Compound  Space group  System  Method  Remark  Directional harmonic mean hole mass ⟨1/m$_h$*⟩⁻¹ [m_0]
HfZrO$_4$ (HZO)  Pmmn  ε$_{biax}$ = +2% in the (001) plane  GLLB-SC  doubtful  1.705
Al$_3$InN$_4$  Cm  keeping the GaAl$_3$N$_4$ lattice  SCAN  -  0.747